{"compound": "AlBN2", "space_group": "R3m", "system": "neutral N vacancy (next to 1 B), 28-atom cell", "method": "DFT-PBE", "total spin moment m_s of the cell [μB]": 0.999, "maximum local spin moment [μB]": 0.243}
{"compound": "Ge1 Ni3 Pd3 Si2", "space_group": "P6̄, hexagonal", "method": "DFT-PBEsol", "length of lattice vector a [Å]": 6.150, "lattice parameter c [Å]": 3.462}